A neutral Te antisite on the Sn site (TeSn) in monoclinic La₄SnPTe₂ (P2/m, monoclinic) (32-atom cell, from the pure elements) was studied in SOGGA (remark: doubtful: it includes the strain energy of another functional's geometry), where its formation energy E_f equals -1.76 eV. Within DFT (LDA), a neutral missing Li atom (VLi) (site 1 of 4) in rhombohedral Li₄CuCl₅ (R3m, rhombohedral) (40-atom cell, from the pure elements) (remark: doubtful: it includes the strain energy of another functional's geometry) is found to have a formation energy E_f of 3.81 eV. A neutral C vacancy in Zr5C2N3 (I4/mmm) (50-atom cell, from the pure elements) was studied in DFT-PBEsol, where its formation energy E_f equals 1.16 eV. Within DFT (r2SCAN), a neutral missing N atom (VN) (next to 2 Hf and 4 Ti) in tetragonal Hf₃TiN₄ (P4/mmm, tetragonal) (32-atom cell, from the pure elements) is found to have a formation energy E_f of 2.99 eV. A neutral missing Tl atom (VTl) in tetragonal Tl₂SeI₄ (I4/mmm, tetragonal) (28-atom cell, from the pure elements) was studied in DFT-PBEsol (remark: doubtful), where its formation energy E_f equals 1.51 eV. Within DFT-PBEsol, neutral Cu at an interstitial site (Cuᵢ) in tetragonal Na₂CdSiSe₄ (I-42m, tetragonal) (32-atom cell, from the pure elements) is found to have a formation energy E_f of 1.94 eV. Neutral interstitial Br (Brᵢ) in triclinic CsGeBrI₂ (P1, triclinic) (30-atom cell, from the pure elements) was studied in DFT (r2SCAN) (remark: doubtful), where its formation energy E_f equals 0.01 eV. Within r2SCAN+D3(BJ), a neutral Ti antisite on the Pt site (TiPt) in monoclinic TiPtS₃Se (Cm, monoclinic) (36-atom cell, from the pure elements) is found to have a formation energy E_f of -3.05 eV. Within r2SCAN+SOC, a neutral missing Pt atom (VPt) (site 1 of 3) in tetragonal Mg₂Pt₄AlSi₃ (P-4m2, tetragonal) (40-atom cell, from the pure elements) (remark: doubtful: it includes the strain energy of another functional's geometry) is found to have a formation energy E_f of 1.77 eV. A neutral missing Ni atom (VNi) in hexagonal BaNi₂Si (P6₃/mmc, hexagonal) (32-atom cell, from the pure elements) was studied in DFT-PBEsol, where its formation energy E_f equals 1.09 eV. Within r2SCAN+D3(BJ)-ATM, a neutral missing Al atom (VAl) (next to 8 Al and 4 Ti) in tetragonal TiAgAl₂ (P4mm, tetragonal) (32-atom cell, from the pure elements) is found to have a formation energy E_f of 1.77 eV. A neutral Xe interstitial in LaOs2B2 (Fddd) (30-atom cell, from the pure elements) was studied in DFT-PBEsol, where its formation energy E_f equals 9.41 eV. Within mBEEF, a neutral missing Ca atom (VCa) (site 1 of 2) in tetragonal Ca₃Mg₄La (P4/mmm, tetragonal) (32-atom cell, from the pure elements) (remark: doubtful: it includes the strain energy of another functional's geometry) is found to have a formation energy E_f of 1.28 eV. A neutral Cd-on-Te antisite (next to 2 Cd and 4 Mg) in MgCdTe2 (C2/m) (48-atom cell, from the pure elements) was studied in hybrid DFT (HSE06) (remark: doubtful: it includes the strain energy of another functional's geometry), where its formation energy E_f equals 1.58 eV. Within DFT (r2SCAN), neutral interstitial O (Oᵢ) in monoclinic rubidium hexatitanate (C2/m, monoclinic) (42-atom cell, from the pure elements) is found to have a formation energy E_f of 0.98 eV. Within optPBE-vdW, a neutral missing Ge atom (VGe) in trigonal Y₃AgAl₃Ge₂ (P31m, trigonal) (27-atom cell, from the pure elements) (remark: doubtful: it includes the strain energy of another functional's geometry) is found to have a formation energy E_f of 2.04 eV. Within DFT (r2SCAN), a neutral missing S atom (VS) (site 2 of 3) in orthorhombic CdZn₃S₃Se (Pmm2, orthorhombic) (32-atom cell, from the pure elements) is found to have a formation energy E_f of 3.10 eV. Within MACE-MPA-0 (machine-learned potential), a neutral O vacancy (next to 1 Cu and 3 Ga) in CuGa4AlO8 (F-43m) (28-atom cell, from the pure elements) is found to have a formation energy E_f of 4.25 eV. A neutral Ga antisite on the In site (GaIn) (site 4 of 7) in monoclinic In₇GaP₇Sb (Cm, monoclinic) (32-atom cell, from the pure elements) was studied in hybrid DFT (HSE06) (remark: doubtful: it includes the strain energy of another functional's geometry), where its formation energy E_f equals -0.41 eV. A neutral missing S atom (VS) (next to 1 Sn and 2 W) in a sheet of SnWMoS₆ (27-atom cell, from the pure elements) was studied in DFT (LDA) (remark: doubtful: it includes the strain energy of another functional's geometry), where its formation energy E_f equals 2.44 eV. A neutral missing Ge atom (VGe) (site 2 of 7) in orthorhombic SnGe₁₁ (Pmm2, orthorhombic) (24-atom cell, Ge-rich) was studied in DFT (r2SCAN) (remark: doubtful), where its formation energy E_f equals 2.08 eV. A neutral missing In atom (VIn) in tetragonal LaY₂In (I-4m2, tetragonal) (36-atom cell, from the pure elements) was studied in DFT-PBEsol, where its formation energy E_f equals 3.09 eV. A neutral missing Te atom (VTe) (site 1 of 4) in trigonal TiMo₂Se₂Te₄ (P3m1, trigonal) (36-atom cell, from the pure elements) was studied in DFT (r2SCAN) (remark: doubtful: it includes the strain energy of another functional's geometry), where its formation energy E_f equals 2.64 eV. Within r2SCAN+SOC, a neutral In antisite on the La site (InLa) (next to 3 Ge and 4 In) in orthorhombic La₂InGe (Amm2, orthorhombic) (28-atom cell, from the pure elements) (remark: doubtful: it includes the strain energy of another functional's geometry) is found to have a formation energy E_f of 1.30 eV.